{"formula": "Ni_6 on F-terminated TiN(111), F filling every site of the next N layer", "case": "lowest flat-lying form", "xc": "r2SCAN+rVV10", "remark": "an idealized termination; the flat form isn't level", "shortest Ni-Ni bond length in the cluster [Å]": 2.23, "distance to the nearest surface F atom [Å]": 2.06, "total Bader charge of the cluster [e]": 0.69, "Hirshfeld-partitioned net spin moment on the supported cluster [Bohr magnetons]": 6.6, "metal–support adhesion energy of the whole cluster, with the free cluster held in its adsorbed shape (positive if bound) [eV]": 1.47}